Simulation summary

LDA predicts that HgPbSnO₂Cl₂ [Cm] has a volume of 20 A^3/atom.
PET-OMAD-S (machine-learned potential) gives Cu₃Rh₂IrMg₆ [C2/m] (under 6 GPa) a volume of 14 A^3/atom.
TASK gives B₅P₃AsSb [R3m] (shear strain of +5.4% between the [11̄00] and [0001] directions) (remark: doubtful: the gap is so narrow that the bands may be crossed or inverted) a theoretical E_g^dir of 1.999 eV.
GFN1-xTB (tight binding) predicts that ordered Si₀.₅Sn₀.₅ [P3m1] ((101̄0) biaxial strain, ε = -1.2%) has a total energy per atom referenced to zero strain of 2.020 meV/atom and an average in-plane normal stress (+ tensile, − compressive) of -1.002 GPa.